First-principles data

Compound & Space group & System & Method & Remark & Result \\
\hline
a-In–Ga–Zn–O with cation ratio In:Ga:Zn = 5:1:3 & - & O atom (bonded to 2 In and 2 Zn; 3.94 Å from the defect) at interstitial H (charge -1; as H on metal; nearest metals In at 1.8 Å, Zn at 1.9 Å, In at 2.3 Å, Ga at 2.5 Å and Zn at 3.4 Å) & r2SCAN & not checked against measurements; a learned potential made the glass; usually not the lowest form at this charge; without the cell's charged background, about 0.2 eV higher per unit of positive charge; with the core hole its sign may differ & ΔE$_B$(O 1s, initial state) with respect to the pristine-film O average 0.27 eV; initial-state O 1s core-level shift (CLS) from the same atom's binding energy in the pristine structure 0.05 eV \\
gas-phase reaction RuCp2 + Si(NH2)4 → Ru(NH2)Cp + Si(NH2)3(cyclo[CHCHCHCHCH]) & - & second reactant: a molecular model of an amino group; surface modeled: silicon nitride & transition-state theory with Eckart tunneling on PW6B95-D3(BJ)//ωB97X-D3(BJ) & not checked against measurements; another of the model's groups binds in the highest saddle, which may lie too low & log10 of the high-pressure-limit rate constant (cm³ molecule⁻¹ s⁻¹) at 100 °C -55.0; log10 of the high-pressure-limit rate constant (cm³ molecule⁻¹ s⁻¹) at 200 °C -46.2; log10 of the high-pressure-limit rate constant (cm³ molecule⁻¹ s⁻¹) at 300 °C -40.6; log10 of the high-pressure-limit rate constant (cm³ molecule⁻¹ s⁻¹) at 400 °C -36.7 \\
AlMe3 adsorbed on bare Si(111), with adatoms and rest atoms (2×2) & - & coverage 0.65 × 10¹⁴ cm⁻², molecular state & ωB97M-V//r2SCAN+rVV10 & the same calculation in r2SCAN+rVV10 missed its lab check; at best metastable, as a reacted form is lower in r2SCAN+rVV10 & energy of adsorption from one-half of an isolated hexamethyldialuminum molecule -0.68 eV \\
β-Si$_3$N$_4$ & - & Si self-interstitial (Si$_{\mathrm{i}}$), charge +1, spin 1/2, about S6 symmetry, nucleus: Si with 6 N at 2.51 to 2.53 Å and 6 Si at 2.84 to 2.85 Å, part of the defect and with the most spin & PBEsol on HSE06 geometries & the isotropic part lacks core polarization & ²⁹Si Fermi contact term 67.7 MHz; A$_{dip}$(²⁹Si) (A∥ = A$_{iso}$ + 2A_dip) -88.6 MHz \\
tetragonal P42/nmc HfO$_2$ with Gd substituting 6.25% of the cation sites and charge-compensating vacancies on 1.56% of the O sites & - & fully relaxed Hf$_{30}$Gd$_2$O$_{63}$ supercell, one special quasi-random structure & LDA & the same calculation in r2SCAN+rVV10 missed its lab check; the cell is held, and may deform if free; functionals disagree widely & mean static dielectric constant at fixed strain 42.1; ε$_{min}$^S (static, smallest principal value) 22.5; second-largest principal static permittivity at constant strain 46.2; ε$_{max}$^S (static, largest principal value) 57.5 \\
a-In–Ga–Zn–O with cation ratio In:Ga:Zn = 2:2:1 & - & O atom (bonded to 1 In and 2 Ga at 1.89 to 2.07 Å), non-defective cell, melt-quench realization 5 & HSE06 on r2SCAN geometries & such values missed their lab check; a learned potential made the glass & ¹⁷O QCC (C_Q) 3.61 MHz \\
F_O defect in a-In-Ga-Zn-O with a cation ratio of In:Ga:Zn = 3:1:2 & - & threefold O site in the pristine host with Ga at 1.80 Å and In at 2.07 and 2.24 Å, E$_F$ = E$_C$, ½F$_2$ and ½O$_2$ as references & HISS & a learned potential made the glass; not checked against measurements; one site in one model; the ion has left its site, so it's more like an interstitial near a neutral vacancy & formation energy in charge state -1 -0.03 eV \\
gaseous Si(CH3)2(N(CH3)2)(N(CH2)(CH3)) & - & - & ωB97X-D3(BJ) & - & total dipole moment 1.29 D \\
H/O/TiN(111) with a full O layer on the next-layer N sites and an H:O ratio of 1:3, H sitting on O & - & reaction O-H* + RuCpEt(CO)2 → O-Ru(C5H5)(CO)2* + C2H6 (RuCpEt(CO)2 = dicarbonyl(cyclopentadienyl)(ethyl)ruthenium), 0.93 nm² periodic slab model & RPBE//r2SCAN+rVV10 & not checked against measurements; a structure isn't fully relaxed; the gaseous product is hardly bound there & ΔE, separated reactants → adsorbed products 1.60 eV \\
gas-phase reaction AlCl2(OtBu) → AlCl2(OH) + Me2C=CH2 & - & - & PBE0-D3(BJ) & not checked against measurements & ΔH$_{rxn}$ at 298 K 66.6 kJ mol⁻¹; entropy change of the reaction at 298 K and 1 bar 183 J/(mol K) \\
wurtzite GaN doped with 50% Er on the cation sites & - & no applied stress, one SQS realization with cell contents Ga$_{24}$Er$_{24}$N$_{48}$, uniformly poled (one domain) & PBEsol & not checked against measurements & stress-form piezoelectric constant (e33) 2.42 C m⁻²; stress-form piezoelectric constant (e31) -0.50 C m⁻²; stress-form piezoelectric constant (e15) -0.16 C m⁻²; clamped-film piezoelectric coefficient e$_{31}$,f -2.26 C m⁻² \\
reaction EtCpH* → (EtCp)* + H* on Al/Ni-terminated NiAl(110) & - & EtCpH: 1-ethylcyclopentadiene & rev-vdW-DF2 & this method missed its lab check & forward barrier E$_a$,fwd, referenced to the adsorbed reactant 0.51 eV; energy of the activated complex relative to the reactant in the gas phase -0.27 eV \\
SiCl$_4$ on the bare Ge(111) (2×2) adatom–rest-atom surface & - & coverage 0.60 per nm², reacted: split into SiCl3 (on Ge) and Cl (on Ge), 1 Si-Cl bond opened & r2SCAN+rVV10 & this method missed its lab check; other products may be lower & reactive adsorption energy from the gas (negative if exothermic) -1.47 eV \\
the reaction CHCHCHCHCHCH* → CHCHCHCHCHC* + H* on Co(0001) & - & - & RPBE//rev-vdW-DF2 & - & forward barrier E$_a$,fwd, referenced to the adsorbed reactant 0.54 eV \\
the reaction CH2OH* → CHOH* + H* on Al/Rh-terminated RhAl(110) & - & - & RPBE//rev-vdW-DF2 & - & forward barrier E$_a$,fwd, referenced to the adsorbed reactant 0.75 eV \\
S substituting for Si at the coincidence interface of tetragonal MoSi2(110) with Ti(0001) & - & Γ = 1/0.71 atoms/nm², 4:9 interface supercell, twisted by 0.1°, Ti lattice strained 2.8% and 2.5% & r2SCAN & not checked against measurements; an idealized interface, with no sites tried inside the Ti; a lower structure may exist; a lower, rearranged form isn't counted; the conductor would break within itself first & free-surface segregation energy from a substitutional site in bulk MoSi2 (negative if bound) (solute on the Ti fracture surface) -4.27 eV \\
gas-phase DI process e⁻ + Ta(SH)$_5$ → 2e⁻ + Ta(SH)$_4$⁺ + SH & - & - & r2SCAN-D4//ωB97X-D3(BJ) & not checked against measurements & thermodynamic threshold (T = 0 K) 9.31 eV \\
adsorbed H$_2$ on amorphous Al$_2$O$_3$ at an OH coverage of 7.2 groups per nm² & - & coverage 0.90 × 10¹⁴ cm⁻², molecular state & rev-vdW-DF2//r2SCAN+rVV10 & not checked against measurements; one small patch, and a learned potential made the glass; the surface is metastable, as it has a lower form & ΔE$_{ads}$ (negative means binding) -0.10 eV \\
wurtzite-structure AlN containing 8.33 at.% boron and 8.33 at.% lutetium relative to total cations & - & fully relaxed Al$_{40}$B$_4$Lu$_4$N$_{48}$ supercell, one special quasi-random structure & r2SCAN & not checked against measurements & unit-cell parameter a 3.124 angstrom; cell length c 4.953 angstrom \\
a-SiO$_2$ with a surface OH coverage of 4.1 per nm² & - & reaction [C2H3O2]* + Hf(NMe2)4 → NMe2* + [C2H3O2]Hf(NMe2)3 (Hf(NMe2)4 = tetrakis(dimethylamido)hafnium) at a full inhibitor layer of acetic acid (bound by AcOH + OH* → C2H3O2* + H2O; 3.4 per nm²), less one molecule per cell,, 1.45 nm² periodic slab model & optB88-vdW//r2SCAN+rVV10 & not checked against measurements; an unconfirmed saddle; one patch of a glass that a learned potential made; the slab has a lower form & transition-state level, with the zero of energy at the separated reactants -0.83 eV; activation energy E$_a$ referenced to the adsorbed state 0.35 eV \\
isolated neutral Li–N atom pair & - & lowest-energy electronic solution found, head-on encounter, energy as E$_{CM}$ & scalar-relativistic r2SCAN & not checked against measurements & r$_{min}$(E = 1 eV) 1.259 angstrom; r$_{min}$(E = 3 eV) 1.156 angstrom; r$_{min}$(E = 10 eV) 0.913 angstrom; r$_{min}$(E = 30 eV) 0.637 angstrom; r$_{min}$(E = 100 eV) 0.4208 angstrom; r$_{min}$(E = 300 eV) 0.274 angstrom \\
asymmetric 46.8° grain boundary (1 -12 8)/(14 -3 2) (Σ19) in fcc Ir & - & - & PBEsol + Landauer transport & the same calculation in r2SCAN missed its lab check & RA 0.501 fΩ m²; mean electron reflectance with the (1 $\bar{1}$2 8) grain as the incident side 50.7 %; mean electron reflectance with the (14 $\bar{3}$ 2) grain as the incident side 50.8 %; area-normalized Landauer conductance 1.013 ×10¹⁵ S/m² \\
CaSi2 & R-3m & C on Si's site, the 6c Si site whose nearest neighbor is Si at 2.43 Å & r2SCAN + defect scattering theory & not checked against measurements & direction-averaged residual resistivity per atomic percent in the dilute limit 10.7 μΩ cm per at.%; a-axis residual resistivity per atomic percent in the dilute limit 3.79 μΩ cm per at.%; specific residual resistivity along the c axis (dilute limit) 24.6 μΩ cm per at.% \\
pseudomorphic Ir on Pd(110) & - & - & r2SCAN+rVV10 & this method missed its lab check on wetting; the slab's magnetism may be an artefact & ΔE per atom for adding monolayer 2 from unstrained bulk metal -0.25 eV \\
an interstitial O2 molecule in amorphous InGaZnO4 (cooled at 270 K/ps) & - & at a site beside a void where it rests at charge 0 as a triplet O2 molecule, with O bonded to In at 2.60 Å, and O bonded to Zn at 2.37 Å & HISS & a learned potential made the glass; not checked against measurements, and a related check on crystals missed; one site in one model & effective two-electron correlation energy (U_eff) 0.53 eV \\
cubic Y2O3 & Ia-3 & Cl on O's site, in its lowest form at each charge & HSE06 & the supercell may bias an open shell's anisotropy; not checked against measurements & minimum eigenvalue of the elastic dipole tensor P(q = -1), electron chemical potential at the VBM (positive for a defect that expands the host) 11.1 eV; middle eigenvalue of the elastic dipole tensor, charge state -1, E$_F$ at the valence band maximum (positive for lattice expansion) 14.6 eV; largest eigenvalue of the defect force-dipole tensor at charge -1, with the Fermi level at the valence band edge (positive when the defect expands the lattice) 21.3 eV \\
Al2 Cu1 & I4/mcm, No. 140 & unsupported Ø 1.35 nm nanowire with [001] axial orientation, made, 48 atoms per unit cell, composition Al$_{32}$Cu$_{16}$ & RPBE on rescaled r2SCAN geometries & partly reconstructed from the ideal cut & Fermi-level DOS per atom 0.360 states/(eV atom) \\
formation of adsorbed fluorine and phosphorus atoms from adsorbed PF on silicon-terminated hexagonal MoSi$_2$(10$\bar{1}$1) & - & - & harmonic transition-state theory on rev-vdW-DF2 & this method missed its lab check on barriers & log10 of the forward rate constant in s⁻¹ at 200 °C 8.3; log10 of the forward rate constant in s⁻¹ at 300 °C 9.1; log10 of the forward rate constant in s⁻¹ at 400 °C 9.7; 300 °C reverse rate constant per site at unit coverages, log10(k/s⁻¹) -2.7 \\
TiCl4 adsorbed on bare rutile GeO2(110) & - & coverage 0.93 per nm², intact & r2SCAN+rVV10 & partly dissociated, with a bond stretched by over 18%; at best metastable, as a reacted form is lower in r2SCAN+rVV10 & Q$_{Bader}$(adsorbate), net 0.09 e; adsorption-induced vacuum level shift 0.15 eV \\
interstitial chlorine in amorphous indium zinc oxide (In:Zn = 1:1) & - & where at net charge -1 it sits as a chloride ion forming a 2.41 Å Cl–In bond plus 2.61 Å and 2.80 Å Cl–Zn bonds, electron chemical potential at the CBM, referred to (1/2)Cl$_2$ & DD-PBE0 & a learned potential made the glass; not checked against measurements; one site in one model & formation energy in charge state -1 -1.17 eV \\
amorphous Ga$_2$O$_3$ (a-Ga$_2$O$_3$) & - & O atom (bonded to 3 Ga; 2.54 Å from the defect) at an O vacancy holding two H (charge +2; as one H on metal and a hydroxyl; the missing O was bonded to 3 Ga; nearest metals Ga at 1.8 Å, Ga at 1.9 Å, Ga at 2.2 Å, Ga at 2.8 Å and Ga at 2.9 Å) & r2SCAN & not checked against measurements; a learned potential made the glass; without the cell's charged background, about 0.2 eV higher per unit of positive charge; with the core hole its sign may differ & ΔE$_B$(O 1s, initial state) with respect to the pristine-film O average 0.62 eV; initial-state O 1s core-level shift (CLS) from the same atom's binding energy in the pristine structure 0.53 eV \\
gas-phase DEA pathway of Te(CF$_3$)Cl with TeCl⁻ as the ionic fragment and CF$_3$ as the neutral fragment & - & - & B2GP-PLYP-D3(BJ)//ωB97X-D3(BJ) & not checked against measurements & thermodynamic threshold (T = 0 K) -0.28 eV \\